tantalum digermanide (TaGe2) (I4/mmm), [100] axis strained by +3%, remaining dimensions unchanged by PET-OMat-S (machine-learned potential) (remark: without LO-TO splitting) → highest Γ-point phonon frequency 204 cm^-1
rhombohedral perovskite lanthanum gallium oxide, +1.5% (0001) biaxial strain by PET-OMAD-S (machine-learned potential) (remark: without LO-TO splitting) → highest Γ-point phonon frequency 623 cm^-1
PdPt3SiGe3 (Pm) by SevenNet-0 (machine-learned potential) (remark: without LO-TO splitting) → highest Γ-point phonon frequency 298 cm^-1
TiSiC2 (P-4m2) by PET-OMat-S (machine-learned potential) (remark: without LO-TO splitting) → highest Γ-point phonon frequency 733 cm^-1
Na2AlBC2 (P-6m2), pressurized to 4 GPa by DFT-LDA (remark: doubtful; without LO-TO splitting) → highest Γ-point phonon frequency 1027 cm^-1
rhombohedral graphite (carbon), +1.5% (0001) biaxial strain by GFN1-xTB (tight binding) (remark: without LO-TO splitting) → highest Γ-point phonon frequency 1406 cm^-1; vs experimental value: unstrained C (diamond, Fd-3m): highest zone-centre phonon = 1332 cm⁻¹ (single crystal, T2g, Raman)
SnGe2SeTe2 (P3m1) by PET-OMAD-S (machine-learned potential) (remark: without LO-TO splitting) → highest Γ-point phonon frequency 176 cm^-1
Hf3Si3N8 (R3) by PET-OMat-S (machine-learned potential) (remark: without LO-TO splitting) → highest Γ-point phonon frequency 899 cm^-1